DFT results

Calculations on the reaction HCOOH* → CHOH* + O* on Ru(10-15) precovered with 8.9 CO per nm² (1.35 nm² cell) with rev-vdW-DF2 (remark: this method missed its lab check on clean surfaces' barriers; the layer rearranges into a higher form than its reference, and a lower one may exist; the barrier may be too high, as the path starts above the reactants' lowest state; the search may have missed a lower arrangement of the layer) yield an activation barrier relative to the adsorbed reactant of 1.29 eV and an activation energy of the reverse reaction from the separately adsorbed products of 0.94 eV.